Simulation summary

scalar-relativistic r²SCAN run on Ba–Pb pair (neutral atoms, isolated), lowest-energy electronic solution found, classical scattering integral over the repulsive part of the pair potential, energy as ECM (remark: not checked against measurements) finished: momentum-transfer cross section (at 100 eV) = 6.51 Å², momentum-transfer cross section (at 300 eV) = 4.14 Å², momentum-transfer cross section (at 1000 eV) = 2.39 Å², momentum-transfer cross section (at 3000 eV) = 1.33 Å²